| Crystal | Space group | Case | Method | Remark | Result |
|---|---|---|---|---|---|
| Mn6Co5Ni | Immm | (001) surface, 18.0 Å film | r²SCAN | - | density of states within about 0.2 eV of the Fermi level 0.686 states/eV per atom; spin polarisation near the Fermi level 61.24 %; largest spin moment on one atom 3.730 μB |
| BaPdSn3 | - | film with its surfaces parallel to the (100) planes, ca. 10 Å thick, outermost palladium exchanged for platinum | r²SCAN | doubtful | density of states within about 0.2 eV of the Fermi level 0.427 states/eV per atom |
| orthorhombic LaPdGa2Si | #44 | (010) surface, film 12.6 angstroms in thickness | optB88-vdW | - | density of states within about 0.2 eV of the Fermi level 0.422 states/eV per atom |
| tetragonal TiNb7 | #139 | (100) surface, film 4.6 angstroms in thickness | r²SCAN | doubtful | density of states within about 0.2 eV of the Fermi level 1.254 states/eV per atom |
| tetragonal Pu2Pd2In | #127 | (101) surface, film 6.9 angstroms in thickness | SOGGA | not the ground state | density of states within about 0.2 eV of the Fermi level 3.565 states/eV per atom; spin polarisation near the Fermi level 86.11 %; largest spin moment on one atom 5.538 μB |
| La2NiSb | Pnma | (010) surface, 11.2 Å film | HSE | - | density of states within about 0.2 eV of the Fermi level 0.618 states/eV per atom |
| orthorhombic Hf2TiNi2 | #71 | (001) surface, film 8.4 angstroms in thickness | LDA | - | density of states within about 0.2 eV of the Fermi level 1.426 states/eV per atom |
| tetragonal Y2Sc2CSb2 | #139 | - | HSEsol | - | density of states within about 0.2 eV of the Fermi level 0.774 states/eV per atom |
| RuIr3 | P4/mmm | (110) surface, 3.8 Å film | GGA-PBEsol | - | density of states within about 0.2 eV of the Fermi level 1.726 states/eV per atom |
| monoclinic Ti3Ni2Si4 | #12 | (001) surface, film 20.4 angstroms in thickness | LDA | - | density of states within about 0.2 eV of the Fermi level 0.560 states/eV per atom |
| hexagonal Hf3IrAu2Al3 | #189 | (10-10) surface, film 17.3 angstroms in thickness | r²SCAN | - | density of states within about 0.2 eV of the Fermi level 0.450 states/eV per atom |
| Ca3Zn4 | Immm | (010) surface, 4.4 Å film | r2SCAN+rVV10 | - | density of states within about 0.2 eV of the Fermi level 0.668 states/eV per atom |